First-principles data

transition-state theory with Eckart tunneling on ωB97M-V//ωB97X-D3(BJ) run on the gas-phase protolysis NbCl5 + CH3SH → Nb(CH3S)Cl4 + HCl (remark: this method missed its lab check on rates) finished: log10 k_HPL at 100 °C (k in cm³/molecule/s) = -17.5, log10 k_HPL at 200 °C (k in cm³/molecule/s) = -16.8, log10 k_HPL at 300 °C (k in cm³/molecule/s) = -16.3, log10 k_HPL at 400 °C (k in cm³/molecule/s) = -15.9
LDA run on polar orthorhombic (Pca21) HfO2 with Si on 6.25% of the cation sites and Ti on 6.25% of the cation sites, stress-free, one quasi-random Hf28Si2Ti2O64 cell, single domain, axis 1 the long one and 3 along the polarization as counted from fluorite (remark: not checked against measurements; the polar phase is strongly distorted) finished: elastic constant C44 = 74 GPa, elastic constant C55 = 36 GPa, elastic constant C66 = 93 GPa